DFT results

We ran r2SCAN+rVV10 on an unsupported 8-cation-layer (101) slab cleaved from ferroelectric o-Hf0.5Zr0.5O2 (Pca21) (polar axis c, Hf and Zr in alternate planes, at -3% biaxial strain, bare) (remark: not checked against measurements; it may have no barrier to the lower form; only metastable) and found that its ECoN in cation layer 7 (numbered from the positive face of the polarization) is 6.2 and its ECoN in cation layer 8 (numbered from the positive face of the polarization) is 4.9.